DFT results

FeTa$_3$O$_6$F$_6$ [P2$_1$/c]
functional: r2SCAN+U+rVV10
shear modulus: 52 GPa
modulus of elasticity in tension: 100 GPa

MgSn$_2$As$_2$ [R$\bar{3}$m]
functional: r²SCAN
shear modulus: 31 GPa
modulus of elasticity in tension: 77 GPa

YTiRuO6 [P-31c]
functional: r²SCAN
shear modulus: 73 GPa
modulus of elasticity in tension: 191 GPa

HoOBr [Pmmn]
functional: r2SCAN+rVV10
shear modulus: 17 GPa
modulus of elasticity in tension: 43 GPa

KNaTc$_2$O$_6$ [Fm$\bar{3}$m]
functional: r²SCAN
shear modulus: 114 GPa
modulus of elasticity in tension: 289 GPa

Mn$_2$SiTe$_4$ [Pccm]
functional: r2SCAN+rVV10
shear modulus: 9 GPa
modulus of elasticity in tension: 23 GPa

Mg$_3$B$_6$C$_8$ [P6$_3$]
functional: r²SCAN
shear modulus: 101 GPa
modulus of elasticity in tension: 250 GPa

Sc4PtGa3 [Amm2]
functional: r²SCAN
shear modulus: 49 GPa
modulus of elasticity in tension: 124 GPa

CaMn$_2$Fe$_{14}$O$_{24}$ [C2/m]
functional: r2SCAN+U
shear modulus: 72 GPa
modulus of elasticity in tension: 187 GPa

VReOsGe [F$\bar{4}$3m]
functional: r²SCAN
shear modulus: 114 GPa
modulus of elasticity in tension: 304 GPa

Ca$_2$La$_6$YNi$_3$N$_9$ [C2/m]
functional: r²SCAN
shear modulus: 57 GPa
modulus of elasticity in tension: 148 GPa

Fe2AlVO6 [R3]
functional: r2SCAN+U
shear modulus: 98 GPa
modulus of elasticity in tension: 256 GPa

Mn$_5$TeCl$_9$ [P2$_1$/c]
functional: r2SCAN+rVV10
shear modulus: 21 GPa
modulus of elasticity in tension: 54 GPa

spinel ZnIn$_2$O$_4$
functional: r²SCAN
shear modulus: 64 GPa
modulus of elasticity in tension: 170 GPa

LiMnAs [P4/nmm]
functional: r2SCAN+rVV10
shear modulus: 42 GPa
modulus of elasticity in tension: 101 GPa

Li$_3$Cu$_3$Ni$_2$O$_8$ [R$\bar{3}$m]
functional: r2SCAN+U
shear modulus: 88 GPa
modulus of elasticity in tension: 221 GPa

VO [Cmcm]
functional: r2SCAN+U
shear modulus: 107 GPa
modulus of elasticity in tension: 269 GPa

PbZnO3 [R-3]
functional: r²SCAN
shear modulus: 45 GPa
modulus of elasticity in tension: 123 GPa

Ni4SbAs3 [P-6m2]
functional: r²SCAN
shear modulus: 52 GPa
modulus of elasticity in tension: 139 GPa

BaMnPd$_6$ [Fm$\bar{3}$m]
functional: r²SCAN
shear modulus: 35 GPa
modulus of elasticity in tension: 95 GPa

NaLiB$_4$O$_7$ [Fdd2]
functional: r²SCAN
shear modulus: 46 GPa
modulus of elasticity in tension: 112 GPa

La$_2$FeGe$_4$ [Amm2]
functional: r²SCAN
shear modulus: 44 GPa
modulus of elasticity in tension: 110 GPa

Cu$_4$Mn$_3$FeIn$_8$O$_{20}$ [Pmm2]
functional: r2SCAN+U
shear modulus: 45 GPa
modulus of elasticity in tension: 123 GPa

HfMn$_3$Rh$_4$ [Im$\bar{3}$m]
functional: r²SCAN
shear modulus: 87 GPa
modulus of elasticity in tension: 225 GPa